DFT results

C4H8CrO5 (C2/c) by r2SCAN+U+rVV10 -> effective mass of holes at an angle of 7° to [10−1] 19 mₑ, effective mass of holes at an angle of 4° to [101] 48 mₑ
C6H4N2O2S3 (No. 14) by r2SCAN+rVV10 -> effective mass of holes in the c direction 2.3 mₑ, m_h* (⊥ bc plane) 25 mₑ
beta-ThSiO4 by r2SCAN meta-GGA -> m_h* (∥ b) 1.1 mₑ, hole effective mass at 17° from the normal to the bc plane 5.1 mₑ, hole effective mass at 17° from the c axis 5.9 mₑ
GaPaBr6 (C2/m) by r2SCAN+rVV10 -> effective mass of holes at an angle of 4° to [101] 0.52 mₑ, effective mass of holes at an angle of 5° to [10−1] 0.89 mₑ, m_h* (∥ b) 13 mₑ
C7H6N2S2 (No. 14) by r2SCAN+rVV10 -> m_h* (∥ b) 1.4 mₑ, hole effective mass at 6° from the c axis 1.9 mₑ, hole effective mass at 6° from the normal to the bc plane 16 mₑ
CeMgTcN3 (No. 11) by r2SCAN meta-GGA -> m_h* (∥ b) 1.0 mₑ, hole effective mass at 19° from the c axis 4.0 mₑ, hole effective mass at 19° from the normal to the bc plane 6.2 mₑ
Rb3PS4 (No. 62) by r2SCAN+rVV10 -> m_h* (∥ b) 3.3 mₑ, effective mass of holes in the a direction 3.7 mₑ, effective mass of holes in the c direction 7.4 mₑ
Tl2Ca3O6 (Pbam) by r2SCAN meta-GGA -> m_h* (∥ b) 0.80 mₑ, effective mass of holes in the a direction 1.7 mₑ, effective mass of holes in the c direction 2.8 mₑ
Na3AlF7 (P-1) by r2SCAN meta-GGA -> effective mass of holes at an angle of 5° to [111] 4.5 mₑ, effective mass of holes at an angle of 11° to [01−1] 18 mₑ, hole mass 15° off the a-axis 38 mₑ
C4H4N2S2 (No. 14) by r2SCAN+rVV10 -> m_h* (∥ b) 3.2 mₑ, hole effective mass m_h* at 4° from the (001) normal 13 mₑ
CH3CsN2O (No. 19) by r2SCAN+rVV10 -> effective mass of holes in the c direction 5.5 mₑ, effective mass of holes in the a direction 7.0 mₑ, m_h* (∥ b) 11 mₑ
Ho2CrS4 (No. 29) by r2SCAN meta-GGA -> m_h* (∥ b) 1.5 mₑ, effective mass of holes in the a direction 4.0 mₑ, effective mass of holes in the c direction 4.6 mₑ